DFT results

HSE06 on r2SCAN geometries run on InGaZnO4 (amorphous), H atom (neighbours Zn at 1.72 Å (which has 3 O), Zn at 1.81 Å (4 O); nearest O at 2.46 and 2.49 Å; H at 2.21 Å) with the most spin in its sphere at an O vacancy holding two H (charge +1; as two H on metals; the missing O was bonded to 1 Ga and 3 Zn; nearest metals Zn at 1.8 Å, Zn at 1.9 Å, Zn at 2.6 Å, Ga at 3.1 Å and In at 3.4 Å) (remark: a learned potential made the glass; the structure isn't a minimum in HSE06; this form is never the stable one in HSE06) finished: net s spin on the atom (in its PAW sphere) = 0.215 electrons